Calculated properties

formula & space group & system & theory & remark & result \\
\hline
CaF$_2$(111) facet & - & reaction Ca* + 2 F* + SiI4(g) → Ca vacancy + CaFI(g) + SiFI3(g) at a top Ca atom (originally bonded to 7 F), 1.52 nm² cell & HSE06-D3(BJ)//r2SCAN+rVV10 & r2SCAN+rVV10 missed its lab check on which materials etch & energy of the overall reaction per atom removed 5.60 eV \\
Al(CH$_3$CH(CH$_2$)CH$_3$)2F adsorbate on the Al-terminated ZrAl$_3$(110) surface (D0₂₃ structure) & - & - & optB88-vdW//rev-vdW-DF2 & the same calculation in rev-vdW-DF2 missed its lab check on binding energies; some starts fell apart, so it may be short-lived & free energy of adsorption with harmonic vibrational contributions at 200 °C and 10 Pa -0.35 eV; free energy of adsorption with harmonic vibrational contributions at 300 °C and 10 Pa -0.05 eV; free energy of adsorption with harmonic vibrational contributions at 400 °C and 10 Pa 0.25 eV \\
gas-phase oxidative addition Pt(CH3)2(cod) + CH3CH2I → Pt(C2H5)(CH3)2(cod)I & - & cod: 1,5-cyclooctadiene & transition-state theory with Eckart tunneling on r2SCAN-D4//ωB97X-D3(BJ) & the same calculation in ωB97M-V missed its lab check on rates; may be far slower at low pressure; backside and radical paths weren't searched & log₁₀[k$_∞$(100 °C)/(cm³ molec⁻¹ s⁻¹)] -35.8; log₁₀[k$_∞$(200 °C)/(cm³ molec⁻¹ s⁻¹)] -31.4; log₁₀[k$_∞$(300 °C)/(cm³ molec⁻¹ s⁻¹)] -28.6; log₁₀[k$_∞$(400 °C)/(cm³ molec⁻¹ s⁻¹)] -26.5 \\
Ge(110), with one H on each top Ge atom & - & etch step (*Ge)(*GeH)2Ge(CH3) + H2O(g) → (*Ge)(*GeH)Ge(CH3)(OH) + *GeH2 (H2O breaking the Ge-Ge chain bond), 1.36 nm² cell & r2SCAN+rVV10 & not checked against measurements & adsorption energy E$_{ads}$ before reaction (negative = exothermic) -0.19 eV; reaction energy ΔE$_r$ (product relative to isolated reactants) 1.39 eV; reaction energy from separated reactants to product at the most favorable site found 1.24 eV \\
bare Ni(111) facet & - & reaction CoCp(CO)2 → Co(C5H5)(CO)* + CO* (dissociative adsorption), 0.83 nm² cell & r2SCAN+rVV10 & not checked against measurements & E$_{ads}$ before reaction (negative = bound) -2.85 eV; ΔE$_{rxn}$ from the separated reactants to the product -3.29 eV; reaction energy at the most stable site found, from separated reactants to product -3.39 eV \\
Ir (iridium) & Fm-3m, no. 225 & atomic O adsorbate on the (111)-oriented surface, unreconstructed, with the B step (close-packed, with a triangular microfacet), on the vicinal (332) surface with terraces 12.5 Å wide, one O per 8.1 Å of step, with O at the step, in an hcp hollow, bonded to 2 Ir of the terrace and 1 Ir of the step's edge & PBEsol & - & vertical distance above the unrelaxed step edge 1.30 angstrom; lateral offset from the unrelaxed step edge toward the lower terrace -1.65 angstrom; closest O-Ir contact 2.05 angstrom \\
the aqueous cleavage of the Si-H bond of Si(SiH3)F2-H (a cluster model of silicon) by OH⁻ with N(CH3)4⁺ & - & 3 further explicit waters, etchant at 1 mol/L, its parts already together, associative path & ωB97M-V/C-PCM//B3LYP-D4 & this method missed its lab check; the change with temperature is unreliable; another path, with a much lower barrier, may be taken instead & log10 k (Eyring, per bond, k in s⁻¹, 80 °C, 1 M preassociated etchant) 2.9 \\
amorphous gallium zinc oxide with an atomic Ga:Zn ratio of 1:1 & - & O atom (bonded to 3 Ga; 3.16 Å from the defect) at an O vacancy (charge 0; the missing O was bonded to 2 Ga and 1 Zn; nearest metals Ga at 1.2 Å, Ga at 1.6 Å, Zn at 2.1 Å, Zn at 2.8 Å and Ga at 3.2 Å) & LAK on r2SCAN geometries & such values missed their lab check; a learned potential made the glass & electric quadrupole coupling constant C_Q of the O-17 nucleus 5.29 MHz \\
thermal ALD of NiSi on Ni/Si-terminated NiSi(010) (axes b < a < c) from NiCp(NO), then SiH3Cl & - & doses: 10 Pa for 2 s then 100 Pa for 10 s, with 5 s purges & a mean-field microkinetic model on RPBE//rev-vdW-DF2 (worse than guessing on published processes) & this model missed its lab check; growth from the precursor alone may be false; the model has no sink for the precursor's carbon, so any that stays limits growth; no growth of NiSi, with solid Si3N4 favoured; that may be false, as this functional puts deposition too far uphill & net Ni deposition per ALD cycle at 100 °C 0.00 atoms/nm²; net Si deposition per ALD cycle at 100 °C 0.00 atoms/nm²; net Ni deposition per ALD cycle at 200 °C 0.00 atoms/nm²; net Si deposition per ALD cycle at 200 °C 0.00 atoms/nm²; net Ni deposition per ALD cycle at 300 °C 0.00 atoms/nm²; net Si deposition per ALD cycle at 300 °C 0.00 atoms/nm² \\
ZnEt2 adsorbed on clean IrO$_2$(110) & - & coverage 0.83 per nm², intact & r2SCAN+rVV10 & this method missed its lab check; the thin slab distorts; at best metastable, as a reacted form is lower in r2SCAN+rVV10 & ΔE$_{ads}$ (negative means binding) -2.40 eV \\
amorphous In-Ga-Zn oxide (In:Ga:Zn = 1:2:1) & - & O atom (bonded to 1 In and 3 Ga; 2.64 Å from the defect) at interstitial H (charge +1; as a hydroxyl; nearest metals Ga at 2.3 Å, In at 2.6 Å, Ga at 2.8 Å, Ga at 2.8 Å and Ga at 2.9 Å) & HSE06 on r2SCAN geometries & such values missed their lab check; a learned potential made the glass & electric quadrupole coupling constant C_Q of the O-17 nucleus 2.13 MHz \\
ordered Hf$_{0.5}$Zr$_{0.5}$O$_2$ & Pc, no. 7 & rhodium substituting for hafnium, polar orthorhombic phase, Hf and Zr in alternate (001) planes, charge +1, spin 1, about C1 symmetry, nucleus: Zr with 7 O at 2.03 to 2.33 Å, 3.4 Å from the atom with the most spin & HSE06 & not checked against measurements; the sign means little, as η is near 1 & e²qQ/h (⁹¹Zr) -26.1 MHz; asymmetry parameter of the electric-field-gradient (EFG) tensor 0.95 \\
the reaction Al(CH3)2F* → Al(CH3)2* + F* on Rh(100) & - & - & harmonic transition-state theory on RPBE//rev-vdW-DF2 & only an estimate, as no saddle converged; a reactant or product has no intact minimum & base-10 logarithm of the per-site reverse rate constant in s⁻¹ at 300 °C and unit coverages 11.4 \\
initially clean (100) surface of VN after 3.0 N per nm² have each been replaced by 3 Cl & - & removal of one surface atom as V(g), 0.67 nm² cell & r2SCAN+rVV10 & not checked against measurements; a rebuilt layer, which a real surface needn't reach; an upper bound; its electronic state is in doubt & lowest removal energy found among the sites, with any ligands supplied by the surface 6.18 eV \\
nitrogen dangling bond with two Si neighbours and one Al neighbour plus an added F atom, near the interface of Si$_3$N$_4$ grown on the polar faces of Al$_{0.25}$Ga$_{0.75}$N & - & 1.1 Å into the amorphous Si3N4 from interface 1, the metal face, (0001), of Al0.25Ga0.75N against Si3N4 & HSE06 & one site in one model; the carrier is trapped on other atoms nearby; the site was built around H, so may be tight; a lower structure may be missing; a nearby site is lower; a lower state of another sort isn't counted; not checked against measurements & binding energy of F relative to an interstitial F 4.7 Å into the amorphous Si$_3$N$_4$, E$_F$ at the valence-band maximum of Al$_{0.25}$Ga$_{0.75}$N (positive = bound) 0.72 eV \\
Si(100)-(2×1), with one H on each dimer atom & - & one impact of a neutral 5 eV H atom, incident along the normal, on a line that passes 1.92 Å from Si 1.2 Å below the top and 0.14 Å from Si 2.5 Å below the top, slab at 0 K, depths below the host's highest atom, negative above it & r2SCAN molecular dynamics & one trajectory, not a mean & instantaneous separation r between the projectile and its nearest neighbour at 0.3 fs 2.88 angstrom; instantaneous separation r between the projectile and its nearest neighbour at 2.3 fs 2.73 angstrom; instantaneous separation r between the projectile and its nearest neighbour at 4.3 fs 2.73 angstrom; instantaneous separation r between the projectile and its nearest neighbour at 6.3 fs 2.56 angstrom; instantaneous separation r between the projectile and its nearest neighbour at 8.3 fs 2.19 angstrom; instantaneous separation r between the projectile and its nearest neighbour at 10.3 fs 1.66 angstrom \\